Computed values

PBEsol on HSE06 geometries run on MgO (magnesia), B–Sc defect pair (B_Mg–Sc_Mg), charge +1, spin 1/2, about Cs symmetry, nucleus: Mg with 6 O at 2.04 to 2.12 Å and 1 B at 2.53 Å, 2.53 Å from the atom with the most spin finished: ²⁵Mg nuclear quadrupole coupling constant = -1.15 MHz, Voronoi spin population of the atom = 0.008 electrons